Calculated properties

According to r2SCAN+rVV10//rev-vdW-DF2, MoCl₅ on Al-precovered Mo(110) (14.3 Al/nm²) (in-plane cell area 1.12 nm²) (remark: the same calculation in rev-vdW-DF2 missed its lab check on clean surfaces; it may split as it lands) has an E_ads (negative if bound) of -4.81 eV.
At the r2SCAN+rVV10 level, Pt(MeCp)Me3 adsorbed on bare Cu (100) (molecular adsorbate, areal density 0.99 nm⁻²) (remark: this method missed its lab check; partly dissociated, with a bond stretched by over 18%) shows an adsorption energy E_ads (negative = exothermic) of -1.65 eV.
At the r2SCAN+rVV10//rev-vdW-DF2 level, CH₃ adsorbed on Si-terminated PtSi(011) (b < a < c) precovered with 5.1 F nm⁻² (in-plane cell area 1.58 nm²) (remark: the same calculation in rev-vdW-DF2 missed its lab check on clean surfaces; the surface itself rearranges; the layer rearranges into a higher form than its reference, and a lower one may exist) shows an E_ads (negative if bound) of -2.07 eV and a ΔE_ads relative to the clean surface (positive = weaker adsorption) of 1.01 eV.
At the HSE06-D3//r2SCAN+rVV10 level, AlMe2(OiPr) adsorbed on Si(100)-(2×1), with one NH2 and one H on each dimer, and every NH2 on the same side of the row (molecular adsorbate, areal density 0.85 nm⁻²) (remark: not checked against measurements; counts from the monomer, though the vapour can be largely dimers) shows an adsorption energy E_ads (negative = exothermic) of -1.64 eV.
At the ωB97M-V//r2SCAN+rVV10 level, Pt(MeCp)Me3 adsorbed on fluorinated bixbyite Y2O3(111), with 3.1 bridging F per nm² (molecular adsorbate, areal density 0.52 nm⁻²) (remark: not checked against measurements) shows an adsorption energy E_ads (negative = exothermic) of -1.22 eV.
According to rev-vdW-DF2, adsorbed atomic Cl on Ni/Si-terminated, (111)-oriented NiSi predosed with H to a coverage of 2.6 × 10¹⁴ atoms/cm² (in-plane cell area 1.16 nm²) (remark: this method missed its lab check on clean surfaces; the layer rearranges into a higher form than its reference, and a lower one may exist) has an E_ads (negative if bound) of -3.47 eV and a ΔE_ads relative to the clean surface (positive = weaker adsorption) of 0.37 eV.
At the HSE06-D3//r2SCAN+rVV10 level, acetic acid adsorbed on GaAs(110), with one OH on each top Ga and one H on each top As (molecular adsorbate, areal density 0.74 nm⁻²) (remark: not checked against measurements; the surface is metastable, as it has a lower form) shows an adsorption energy E_ads (negative = exothermic) of -0.92 eV.
According to RPBE//rev-vdW-DF2, SiH2I2 adsorbed on Si-terminated IrSi(011) (axes b < a < c) precovered with 4.4 PF3 per nm² (in-plane cell area 1.57 nm²) (remark: the same calculation in rev-vdW-DF2 missed its lab check on clean surfaces) has an E_ads (negative if bound) of 0.20 eV.
According to rev-vdW-DF2, the SiH₃I adsorbate on a Sc/Si-terminated ScSi(010) slab (bulk axes c < a < b) (remark: this method missed its lab check; a pose with a barely broken bond is lower; some starts fell apart, so it may be short-lived) has an E_ads (negative if bound) of -1.88 eV and an E_f [SiH₄(g)/HI(g)/H₂(g) reference] of -2.53 eV.
According to r2SCAN+rVV10, MoF6 adsorbed on bare Ta(110) (coverage 0.81 per nm², intact) (remark: this method missed its lab check; partly dissociated, with a bond stretched by over 18%; at best metastable, as a reacted form is lower in r2SCAN+rVV10) has an adsorption energy E_ads (negative = exothermic) of -4.28 eV.
At the optB88-vdW//rev-vdW-DF2 level, Si₂Cl₆ adsorbed on the N(CH₃)₂-precovered Si-terminated TaSi₂(101̄2) surface (2.6 N(CH₃)₂/nm²) (in-plane cell area 1.53 nm²) (remark: the same calculation in rev-vdW-DF2 missed its lab check on clean surfaces) shows an E_ads (negative if bound) of -0.93 eV and a ΔE_ads relative to the clean surface (positive = weaker adsorption) of -0.25 eV.
According to rev-vdW-DF2, SiH2Cl2 adsorbed on Ru/Si-terminated CsCl-type RuSi(110) precovered with 14.4 Si per nm² (0.97 nm² cell) (remark: this method missed its lab check on clean surfaces) has an E_ads (negative if bound) of -0.38 eV.